compound; symmetry; case; method; remark; result; observed
ordered W0.25Mo0.75N; P63mc, #186; -; r²SCAN; -; density of states N(E) averaged over approximately EF ± 0.4 eV 0.381 states/eV per atom; -
NbPt3SSe7; Pm; -; r2SCAN+D3(BJ)-ATM; doubtful: it relaxed to a cell whose proportions differ from the given one's by over 8%; density of states N(E) averaged over approximately EF ± 0.4 eV 0.282 states/eV per atom; -
Ruddlesden–Popper bilayer strontium ruthenate; I4/mmm, #139; -; optB88-vdW; -; "density of states N(E) averaged over approximately EF ± 0.4 eV 0.434 states/eV per atom; spin polarisation in the vicinity of the Fermi level -23.57 %; largest local spin magnetic moment μ_spin 1.315 μB"; -
NbW3S7Se; P3m1; -; r2SCAN+D3(BJ); -; density of states N(E) averaged over approximately EF ± 0.4 eV 0.200 states/eV per atom; -
SnSi5C4Ge2; P3m1; -2.4% uniaxial strain along [1-100]; GFN1-xTB (tight binding); -; "density of states N(E) averaged over approximately EF ± 0.4 eV 0.149 states/eV per atom; ΔE vs. the undeformed cell 5.364 meV per atom; uniaxial stress σ (positive in tension) -4.271 GPa"; -
ordered PtS0.5Se1.5; P2/m, #10; -; PBE; -; density of states N(E) averaged over approximately EF ± 0.4 eV 0.228 states/eV per atom; -
TaNb3O8; Cmmm; -; PBEsol; -; "density of states N(E) averaged over approximately EF ± 0.4 eV 0.455 states/eV per atom; Voigt–Reuss–Hill shear modulus 97.88 GPa; modulus of elasticity (Hill average) 260.6 GPa"; -
ordered NiGe0.125Si0.875; Cm, #8; -; PBE; -; density of states N(E) averaged over approximately EF ± 0.4 eV 0.297 states/eV per atom; -
MnFe2Pd4Ni5; P4mm, #99; -; PBEsol; -; "density of states N(E) averaged over approximately EF ± 0.4 eV 0.847 states/eV per atom; spin polarisation in the vicinity of the Fermi level -42.13 %; largest local spin magnetic moment μ_spin 3.495 μB"; -
Ag5In3Bi4; Pmm2; on the lattice of Ag5In3Sb4; r²SCAN; -; density of states N(E) averaged over approximately EF ± 0.4 eV 0.348 states/eV per atom; -
HfTiNbN3; Cmmm, #65; -; r²SCAN; -; density of states N(E) averaged over approximately EF ± 0.4 eV 0.430 states/eV per atom; -
TiMo3Se4Te4; P3m1, #156; under biaxial strain of +2% in the (0001) plane; LDA; -; density of states N(E) averaged over approximately EF ± 0.4 eV 0.316 states/eV per atom; -
GaB3N2P2; Cm, #8; under biaxial strain of -1% in the (001) plane; PBE+D3(BJ); -; "density of states N(E) averaged over approximately EF ± 0.4 eV 0.091 states/eV per atom; ΔE vs. the undeformed cell 2.239 meV per atom; mean in-plane stress σ∥ (positive = tensile) -3.334 GPa"; -
PbSiCSn; Cm, #8; pressure: 1.5 GPa; AM05; -; density of states N(E) averaged over approximately EF ± 0.4 eV 0.319 states/eV per atom; -
W4GaS8; F-43m, #216; (001) in-plane biaxial strain of +1.5%, no out-of-plane cell relaxation; PBEsol; doubtful: the average over energy may be far from the value at the Fermi level itself, and can even change the other way; density of states N(E) averaged over approximately EF ± 0.4 eV 0.378 states/eV per atom; -
Ru2Ni3Zn; P4/mmm, #123; -; MS2; -; density of states N(E) averaged over approximately EF ± 0.4 eV 0.953 states/eV per atom; -
CdS; P-6m2; -; LDA; -; density of states N(E) averaged over approximately EF ± 0.4 eV 0.240 states/eV per atom; -
La2RuAl8; P4/mmm; -; r2SCAN+rVV10; -; density of states N(E) averaged over approximately EF ± 0.4 eV 0.327 states/eV per atom; -
LaCeRu2Sn2; P-6m2; -; RPBE; -; density of states N(E) averaged over approximately EF ± 0.4 eV 1.174 states/eV per atom; -
AuCuSn2; R-3, #148; under biaxial strain of +2% in the (0001) plane; LDA; -; "density of states N(E) averaged over approximately EF ± 0.4 eV 0.336 states/eV per atom; ΔE vs. the undeformed cell 7.412 meV per atom; mean in-plane stress σ∥ (positive = tensile) 3.066 GPa"; -
WMoN2; P-6m2; P-6m2 order with 6% unlike pairs; vdW-DF-cx; -; density of states N(E) averaged over approximately EF ± 0.4 eV 0.460 states/eV per atom; -
MnSe2 (manganese diselenide); Pa-3, #205; ferromagnetic (111) planes stacked antiferromagnetically; PBE; -; "density of states N(E) averaged over approximately EF ± 0.4 eV 0.703 states/eV per atom; largest local spin magnetic moment μ_spin 1.755 μB; total energy relative to the ferromagnetically initialized calculation -29.15 meV per Mn atom"; MnSe2 (pyrite, Pa-3): ordered moment 5 μB (for Mn)
WCo2Ni2Si7; R3m, #160; under biaxial strain of +1% in the (0001) plane; LDA; -; density of states N(E) averaged over approximately EF ± 0.4 eV 0.350 states/eV per atom; -
L12 Fe3Pd; Pm-3m, #221; NSP calculation; r²SCAN; -; density of states N(E) averaged over approximately EF ± 0.4 eV 1.789 states/eV per atom; -